Zr2Pt2Ag [P4/mbm]
functional: DFT (r2SCAN)
average interband dielectric loss factor ε″ over the 800–2500 nm band: 33

Sc2Pt5Au [Pbam, orthorhombic]
functional: DFT (r2SCAN)
average interband dielectric loss factor ε″ over the 800–2500 nm band: 18

Pd9Cu2Bi [P4/mmm, tetragonal]
functional: DFT (r2SCAN)
average interband dielectric loss factor ε″ over the 800–2500 nm band: 67

Mg3Rh3Sb [R-3m, rhombohedral]
functional: DFT (r2SCAN)
average interband dielectric loss factor ε″ over the 800–2500 nm band: 31

Ti5Fe6Al [Immm, orthorhombic]
functional: DFT (r2SCAN)
average interband dielectric loss factor ε″ over the 800–2500 nm band: 15

CaMg2Ag2Sn2 [R-3m, rhombohedral]
functional: DFT (r2SCAN)
average interband dielectric loss factor ε″ over the 800–2500 nm band: 7.9

RhPdAl4 [C2/m, monoclinic]
functional: DFT (r2SCAN)
average interband dielectric loss factor ε″ over the 800–2500 nm band: 17

La3Rh2Ir [C2/m, monoclinic]
functional: DFT (r2SCAN)
average interband dielectric loss factor ε″ over the 800–2500 nm band: 23

CrTeSe [P3m1, trigonal]
functional: r2SCAN+rVV10
average interband dielectric loss factor ε″ over the 800–2500 nm band: 12

Zr6P2O [C2/m, monoclinic]
functional: DFT (r2SCAN)
average interband dielectric loss factor ε″ over the 800–2500 nm band: 37

Pd5HgP [P4/mmm, tetragonal]
functional: DFT (r2SCAN)
average interband dielectric loss factor ε″ over the 800–2500 nm band: 33

Hf5ZrIn6 [Immm, orthorhombic]
functional: DFT (r2SCAN)
average interband dielectric loss factor ε″ over the 800–2500 nm band: 17

Sr3Ga2Si3 [Cmcm, orthorhombic]
functional: DFT (r2SCAN)
average interband dielectric loss factor ε″ over the 800–2500 nm band: 20

La3ScSi2 [Immm]
functional: DFT (r2SCAN)
average interband dielectric loss factor ε″ over the 800–2500 nm band: 28

AuTeSe4 [C2/m, monoclinic]
functional: r2SCAN+rVV10
average interband dielectric loss factor ε″ over the 800–2500 nm band: 21

Ta2ZnC [P63/mmc, hexagonal]
functional: DFT (r2SCAN)
average interband dielectric loss factor ε″ over the 800–2500 nm band: 37

Y6Bi2TeSe3 [C2/m, monoclinic]
functional: r2SCAN+rVV10
average interband dielectric loss factor ε″ over the 800–2500 nm band: 16

La3Ir2Zn3 [Cmcm, orthorhombic]
functional: DFT (r2SCAN)
average interband dielectric loss factor ε″ over the 800–2500 nm band: 38

NbZnAl2 [I-4m2]
functional: DFT (r2SCAN)
average interband dielectric loss factor ε″ over the 800–2500 nm band: 17

BaHf2CuP4 [Cmcm, orthorhombic]
functional: DFT (r2SCAN)
average interband dielectric loss factor ε″ over the 800–2500 nm band: 14

TaNiSe3 [P21/m, monoclinic]
functional: r2SCAN+rVV10
average interband dielectric loss factor ε″ over the 800–2500 nm band: 17

Nb3InB2 [P63/mmc, hexagonal]
functional: DFT (r2SCAN)
average interband dielectric loss factor ε″ over the 800–2500 nm band: 29

VRhIr4 [Cmmm, orthorhombic]
functional: DFT (r2SCAN)
average interband dielectric loss factor ε″ over the 800–2500 nm band: 89

La2YSnN [P4/mmm, tetragonal]
functional: r2SCAN+rVV10
average interband dielectric loss factor ε″ over the 800–2500 nm band: 19

PaRuZn2 [P21/m, monoclinic]
functional: DFT (r2SCAN)
average interband dielectric loss factor ε″ over the 800–2500 nm band: 30

Ta5Ir4Pd [P4/mmm, tetragonal]
functional: DFT (r2SCAN)
average interband dielectric loss factor ε″ over the 800–2500 nm band: 27

Rh4SnSb3 [Pm, monoclinic]
functional: DFT (r2SCAN)
average interband dielectric loss factor ε″ over the 800–2500 nm band: 18

MgHf2Rh4Zn [R-3m, rhombohedral]
functional: DFT (r2SCAN)
average interband dielectric loss factor ε″ over the 800–2500 nm band: 50

Ag2Au [Immm, orthorhombic]
functional: DFT (r2SCAN)
average interband dielectric loss factor ε″ over the 800–2500 nm band: 18

Pt9ZnIn2 [P4/mmm, tetragonal]
functional: DFT (r2SCAN)
average interband dielectric loss factor ε″ over the 800–2500 nm band: 28

YSc2RhIn3Ge2 [Amm2]
functional: DFT (r2SCAN)
average interband dielectric loss factor ε″ over the 800–2500 nm band: 16

Sc3TiCo4 [P4/mmm, tetragonal]
functional: DFT (r2SCAN)
average interband dielectric loss factor ε″ over the 800–2500 nm band: 17